Computed values

orthorhombic ordered Hf0.75Zr0.25Al3 (Amm2, #38) by SCAN (remark: doubtful: it includes the strain energy of another functional's geometry) -> ZrAl3–HfAl3 mixing energy (Fmmm endmembers as reference) 0.474 meV/atom